- Cu4OS (space group P-43m), +1% uniaxial strain along [111]: PET-OMAD-S+D3(BJ) (machine-learned potential) elastic strain energy -0.126 meV/atom, uniaxial stress σ (positive in tension) -0.838 GPa
- Bi2Sb4Te9 (space group P-3m1), -4.5% biaxial strain in the (0001) plane: PBE+D3(BJ) elastic strain energy 28.68 meV/atom, ⟨σ∥⟩ (tension positive) -3.328 GPa
- HfMoN2 (space group #58), -1% uniaxial deformation along [010]: PET-OMAD-S (machine-learned potential) elastic strain energy 1.805 meV/atom, uniaxial stress σ (positive in tension) -5.325 GPa
- stishovite (SiO2) (space group P42/mnm), +4.5% uniaxial strain along [110], other dimensions held: CHGNet 0.3.0 (machine-learned potential) elastic strain energy 23.65 meV/atom, uniaxial stress σ (positive in tension) 20.57 GPa
- Al4Cu3Ti7 (space group #99), (001)-plane biaxial strain: -2%: MACE-MPA-0 (machine-learned potential) elastic strain energy 4.861 meV/atom, ⟨σ∥⟩ (tension positive) -2.606 GPa
- Ge7Si6Sn (space group #5), +1% biaxial strain parallel to (100), zero out-of-plane strain: PBEsol elastic strain energy 2.466 meV/atom, ⟨σ∥⟩ (tension positive) 1.747 GPa
- ScZnAlO4 (space group R3m), -3% biaxial strain in the (0001) plane: PET-MAD-S 1.6 (machine-learned potential) elastic strain energy 20.14 meV/atom, ⟨σ∥⟩ (tension positive) -10.71 GPa
- AuInS3 (space group #15), (100)-plane biaxial strain: +1.2%: PET-OMAD-S (machine-learned potential) elastic strain energy 1.058 meV/atom, ⟨σ∥⟩ (tension positive) 0.657 GPa